[hybrid DFT (HSE06)] FeCo2Pt in P4/mmm: calculated band gap = 0.00 eV
[hybrid DFT (HSE06)] NaO8 in F222 (remark: doubtful: it relaxed to a cell whose proportions differ from the given one's by over 8%): calculated band gap = 0.00 eV
[HISS+SOC] Rb3RhH6 in Fm-3m, -2.4% strain along [110], no Poisson relaxation: calculated band gap = 5.18 eV
[hybrid DFT (HSE06)] wurtzite GaAs in P63mc, +1.5% biaxial strain in the (11-20) plane: calculated band gap = 0.97 eV; vs observed: unstrained GaAs (sphalerite, F-43m): band gap 1.42 eV (298 K)